DFT results

When a neutral interstitial hydrogen atom in Mo6InAs (molybdenum indium arsenide) in Pm-3 (32 atoms per supercell, pure elements as reference) is calculated with PET-MAD-S 1.6 (machine-learned potential), the energy of formation is 0.6 eV.

When a neutral Se vacancy (6-fold site) in Ti3Se4 in P63/m (28-atom cell, Ti-rich) is calculated with PBE, the energy of formation is 1.3 eV.

When a neutral interstitial hydrogen atom in bcc molybdenum (32 atoms per supercell, pure elements as reference) is calculated with PBE, the energy of formation is 0.6 eV.

We ran r²SCAN on a neutral O vacancy (site 3 of 4) in Mg3ZnSiGeO8 in P3m1 (28-atom cell, from the pure elements) (remark: doubtful) and found that its energy of formation is 6.6 eV.